(NH4)2V2HCl5 in Pm by r2SCAN+rVV10 => calculated minimum vertical gap between the valence and conduction bands 2.59 eV
Tl<sub>2</sub>BrCl in Amm2 by G0W0 with spin-orbit coupling => calculated bandgap 3.41 eV